compound & symmetry & system & theory & least direct gap by G0W0 from r2SCAN [eV] & excess of the least direct gap over the band gap by G0W0 from r2SCAN [eV] \\
\hline
tetragonal GeS2 & I-42d & start: r²SCAN & G0W0@r2SCAN & 4.27 & 0.18 \\